{"compound": "stepped Ir(100) surface with a single Rh adatom at a close-packed step", "method": "r²SCAN+rVV10", "energy at the lower step edge relative to the terrace [eV]": -0.406}
{"compound": "stepped W(110) surface with a single Ir adatom at a close-packed step", "method": "GGA-PBEsol", "energy at the lower step edge relative to the terrace [eV]": -0.256}
{"compound": "lone copper adatom at a close-packed step on Cu(100) whose edge has silicon in every second site", "method": "r²SCAN+rVV10", "remark": "the added element's arrangement is assumed", "energy at the lower step edge relative to the terrace [eV]": -0.373}
{"compound": "single Rh adatom at an Si-substituted B-type step of Rh(111), with every second edge atom replaced by Si", "method": "RPBE", "remark": "the added element's arrangement is assumed", "energy at the lower step edge relative to the terrace [eV]": -1.040}
{"compound": "single Al adatom at an In-substituted B-type step of Al(111), with every second edge atom replaced by In", "method": "r²SCAN+rVV10", "remark": "the adatom is metastable, as it's lower once it enters or rearranges the surface; the added element's arrangement is assumed", "energy at the lower step edge relative to the terrace [eV]": -0.594}
{"compound": "single Ru adatom at an A step (with a square microfacet), with Sb in every third site of its edge, of Ru(0001)", "method": "GGA-PBEsol", "remark": "the adatom is metastable, as it's lower once it enters or rearranges the surface; functionals disagree on its spin; the added element's arrangement is assumed", "energy at the lower step edge relative to the terrace [eV]": -1.301}
{"compound": "lone molybdenum adatom at a close-packed step on Mo(110) whose edge has ruthenium in every second site", "method": "RPBE", "remark": "the added element's arrangement is assumed", "energy at the lower step edge relative to the terrace [eV]": -0.366}
{"compound": "single nickel adatom at an A-type step, with its square microfacet, on Co(0001)", "method": "r²SCAN+rVV10", "energy at the lower step edge relative to the terrace [eV]": -0.770}
{"compound": "single cobalt adatom at the B-type step edge, with its triangular microfacet, on platinum (111)", "method": "RPBE", "energy at the lower step edge relative to the terrace [eV]": -0.539}
{"compound": "single cobalt adatom at an A-type step, with its square microfacet, on Ni(111)", "method": "RPBE", "energy at the lower step edge relative to the terrace [eV]": -0.871}